DFT results

We ran r2SCAN+D3(BJ) on Sb substituting for P in PNO (I212121) (1 in 12) (remark: doubtful: it includes the strain energy of another functional's geometry) and found that its substitution energy is 4.04 eV.
When Ga substituting for Ti in ZrTiSe3Te (P3m1) (1 in 4) is calculated with LDA (remark: doubtful: it includes the strain energy of another functional's geometry), the substitution energy is 2.40 eV.
When the In_Mg defect (site 3 of 4) in Mg7NiO8 (P4/mmm, no. 123) (1/28 substitution) is calculated with PBEsol, the substitution energy is 3.53 eV.
We ran SG4 on the Sb_Ru defect in WC-type RuB (1/18 substitution) (remark: doubtful: it includes the strain energy of another functional's geometry) and found that its substitution energy is 4.78 eV.
When the Zr_Sc defect in a sheet of ScSe2 (1/12 substitution) is calculated with HSE06, the substitution energy is 0.79 eV.
We ran AM05 on the Pb_Ti defect (next to 3 C) in Ti4Ga2CN (P-3m1, no. 164) (1/16 substitution) (remark: doubtful: it includes the strain energy of another functional's geometry) and found that its substitution energy is 5.33 eV.
We ran TM on a rubidium atom occupying a potassium lattice site in KGeTe3 (P-1, No. 2) (1 in 6) (remark: doubtful: it includes the strain energy of another functional's geometry) and found that its substitution energy is -0.08 eV.
When the Cu_Pd defect (site 2 of 4) in Pd9AgSn2 (P4/mmm, no. 123) (1/18 substitution) is calculated with mBEEF (remark: doubtful: it includes the strain energy of another functional's geometry), the substitution energy is 0.15 eV.
When the Ga_Ge defect (site 1 of 3) in ordered Ge1.5Si1.5C2 (Imm2, no. 44) (1/15 substitution) is calculated with PET-OMat-S (machine-learned potential), the substitution energy is -0.80 eV.
We ran PBEsol on the Pb_Al defect in Cu2ZnAlSe4 (I-42m, no. 121) (1/4 substitution) and found that its substitution energy is 1.62 eV.
When the Si_Ga defect in Mo2Ga2C (P63/mmc, no. 194) (1/16 substitution) is calculated with r2SCAN (remark: doubtful), the substitution energy is 0.02 eV.
When Ga substituting for Ge in K3GeSe3 (C2/m) (1 in 4) is calculated with r2SCAN+rVV10, the substitution energy is 0.17 eV.
We ran PBEsol on the Ge_In defect in CrVO4-type InPO4 (1/6 substitution) and found that its substitution energy is 2.16 eV.
When the Ta_V defect in ZrNbV4 (F-43m, no. 216) (1/16 substitution) is calculated with vdW-DF-C09 (remark: doubtful: it includes the strain energy of another functional's geometry), the substitution energy is 0.17 eV.
When Sr substituting for K in KNa4I5 (Immm) (1 in 5) is calculated with r2SCAN+SOC (remark: doubtful: it includes the strain energy of another functional's geometry), the substitution energy is 1.37 eV.
We ran PBEsol on the Ge_P defect (next to 1 Ga and 3 In) in In4GaP2As3 (P1, no. 1) (1/6 substitution) (remark: doubtful) and found that its substitution energy is 1.20 eV.